| crystal | space group | system | theory | calculated band-gap energy [eV] |
|---|---|---|---|---|
| rhombohedral Cd3 S1 Se2 | R3 | under biaxial strain of +3% in the (0001) plane | HSE06@PBE | 1.4 |
| monoclinic C1 O8 Si3 | C2 | - | MS2 | 6.4 |